Calculated properties

orthorhombic Cs2PtI2Br2 in Pmm2, orthorhombic
functional: PBEsol
energy of formation: -1.21 eV/atom

cubic perovskite CsEuF3, La on the Eu site (LaEu), 1 in 8
functional: PBEsol
net spin moment of the cell: 49.28 μB
largest spin moment on one atom: 6.755 μB

hexagonal Cr5Ge3C in P6_3/mcm, hexagonal, B on the C site (BC), 16.7% B
functional: r²SCAN
remark: doubtful: the run may have ended in a false, metastable or unconverged electronic or spin state
net spin moment of the cell: 41.54 μB
largest spin moment on one atom: 2.258 μB

HfTi9Ge6 in P312, C substituting for Ge, 1 in 12
functional: PET-OMAD-S (machine-learned potential)
substitution energy: 1.93 eV